DFT results

DD-RSH-CAM gives erbium substituting for aluminum (Er_Al) in AlAs (aluminium arsenide) (remark: this charge state isn't settled) a shortest Er–As bond length, q = +2 of 2.79 angstrom, an Er off-site displacement, q = +2 of 0.98 angstrom, a shortest Er–As bond length, q = +1 of 2.72 angstrom, an Er off-site displacement, q = +1 of 0.57 angstrom, a shortest Er–As bond length, q = 0 of 2.69 angstrom and an Er off-site displacement, q = 0 of 0.15 angstrom.